Within r²SCAN, the Ag-Zn compound Ag2Zn [C2/m, monoclinic] is found to have a lightness in the CIE L*a*b* color space of 93, an a* value of 0.00, a yellowness (b*) of 15 and a chroma in the CIE L*a*b* colour space of 15.
Within r²SCAN, SrCaB12 [Fm-3m] is found to have a lightness in the CIE L*a*b* color space of 62, an a* value of -3, a yellowness (b*) of -5 and a chroma in the CIE L*a*b* colour space of 6.
Y2Ru3Al [P63/mmc] was studied in r²SCAN, where its lightness in the CIE L*a*b* color space equals 81, its a* value equals -1, its yellowness (b*) equals 0.00 and its chroma in the CIE L*a*b* colour space equals 1.
the In-Sn-Bi compound In5Sn4Bi [P4/mmm, tetragonal] was studied in r²SCAN, where its lightness in the CIE L*a*b* color space equals 94, its a* value equals -1, its yellowness (b*) equals -1 and its chroma in the CIE L*a*b* colour space equals 1.
Within r²SCAN, Y4IrAg [F-43m] is found to have a lightness in the CIE L*a*b* color space of 79, an a* value of 0.00, a yellowness (b*) of -4 and a chroma in the CIE L*a*b* colour space of 4.
Within r²SCAN, Mg2Zn5Ga4 [Immm] is found to have a lightness in the CIE L*a*b* color space of 90, an a* value of 0.00, a yellowness (b*) of -1 and a chroma in the CIE L*a*b* colour space of 1.
Within r²SCAN, the Ba-Pt-Ga compound Ba2PtGa3 [Fmmm, orthorhombic] is found to have a lightness in the CIE L*a*b* color space of 82, an a* value of -5, a yellowness (b*) of 21 and a chroma in the CIE L*a*b* colour space of 22.
Within r2SCAN+rVV10, Ba2Sn4Bi5 [C2/m] is found to have a lightness in the CIE L*a*b* color space of 84, an a* value of 0.00, a yellowness (b*) of 2 and a chroma in the CIE L*a*b* colour space of 2.
Within r²SCAN, the La-Ir-Zn compound La8IrZn2 [C2/m, monoclinic] is found to have a lightness in the CIE L*a*b* color space of 84, an a* value of -1, a yellowness (b*) of 4 and a chroma in the CIE L*a*b* colour space of 4.
CaCu2Ga [R-3m] was studied in r²SCAN, where its lightness in the CIE L*a*b* color space equals 82, its a* value equals 8, its yellowness (b*) equals 13 and its chroma in the CIE L*a*b* colour space equals 16.
Within r²SCAN, the barium copper selenide BaCu4Se4 [I4/m, tetragonal] is found to have a lightness in the CIE L*a*b* color space of 52, an a* value of -6, a yellowness (b*) of -8 and a chroma in the CIE L*a*b* colour space of 10.
Within r2SCAN+rVV10, the tantalum tungsten telluride TaWTe4 [Cm, monoclinic] is found to have a lightness in the CIE L*a*b* color space of 66, an a* value of 2, a yellowness (b*) of -4 and a chroma in the CIE L*a*b* colour space of 4.
Within r²SCAN, the Ca-Cu-Zn-Al compound CaCu2ZnAl [Imm2, orthorhombic] is found to have a lightness in the CIE L*a*b* color space of 91, an a* value of -5, a yellowness (b*) of 10 and a chroma in the CIE L*a*b* colour space of 11.
Within r²SCAN, the niobium molybdenum silicide Nb3Mo3Si2 [R32, rhombohedral] is found to have a lightness in the CIE L*a*b* color space of 81, an a* value of -1, a yellowness (b*) of 1 and a chroma in the CIE L*a*b* colour space of 2.
Sc4AsSe2 [Cmcm, orthorhombic] was studied in r²SCAN, where its lightness in the CIE L*a*b* color space equals 70, its a* value equals -3, its yellowness (b*) equals 11 and its chroma in the CIE L*a*b* colour space equals 11.
Within r²SCAN, SrCaRh2In4 [Amm2] is found to have a lightness in the CIE L*a*b* color space of 75, an a* value of 3, a yellowness (b*) of 3 and a chroma in the CIE L*a*b* colour space of 4.
Within r2SCAN+rVV10, BiP [C2/m] is found to have a lightness in the CIE L*a*b* color space of 78, an a* value of 1, a yellowness (b*) of 3 and a chroma in the CIE L*a*b* colour space of 3.
Within r²SCAN, the Sc-Ni-Rh-Zn compound Sc4Ni2RhZn [R-3m, rhombohedral] is found to have a lightness in the CIE L*a*b* color space of 68, an a* value of 2, a yellowness (b*) of 2 and a chroma in the CIE L*a*b* colour space of 3.
Within r²SCAN, the Ag-Zn-Ga compound Ag5Zn2Ga2 [P-1, triclinic] is found to have a lightness in the CIE L*a*b* color space of 90, an a* value of 0.00, a yellowness (b*) of 2 and a chroma in the CIE L*a*b* colour space of 2.
LaCu6Ga6 [Immm] was studied in r²SCAN, where its lightness in the CIE L*a*b* color space equals 85, its a* value equals -3, its yellowness (b*) equals 3 and its chroma in the CIE L*a*b* colour space equals 4.
Within r²SCAN, Sr2LaPtO6 [Fm-3m] is found to have a lightness in the CIE L*a*b* color space of 38, an a* value of 2, a yellowness (b*) of -7 and a chroma in the CIE L*a*b* colour space of 7.
Within r²SCAN, the Ni-Ru-Al compound NiRu3Al4 [Pmmm, orthorhombic] is found to have a lightness in the CIE L*a*b* color space of 72, an a* value of 2, a yellowness (b*) of -2 and a chroma in the CIE L*a*b* colour space of 3.
the scandium iron rhodium boride Sc2FeRh5B2 [P4/mbm, tetragonal] was studied in r²SCAN, where its lightness in the CIE L*a*b* color space equals 78, its a* value equals -1, its yellowness (b*) equals 4 and its chroma in the CIE L*a*b* colour space equals 4.
Within r²SCAN, the Hf-Cr-Al compound HfCrAl5 [P4/mmm, tetragonal] is found to have a lightness in the CIE L*a*b* color space of 75, an a* value of 1, a yellowness (b*) of 0.00 and a chroma in the CIE L*a*b* colour space of 1.